Computed values

Formula & Space group & Method & Result \\
\hline
Ba2Cu2NiF12 & P-1 & HSE06 hybrid DFT & sizes of the largest moments within atomic spheres (Ni) 1.66 μB; sizes of the largest moments within atomic spheres (Cu) 1.25 μB; sizes of the largest moments within atomic spheres (F) 0.17 μB \\
LaScIrO6 & P-31c & r2SCAN meta-GGA & electron mass (in the ab plane) 6.4 m_e; electron mass (along c) 5.6 m_e \\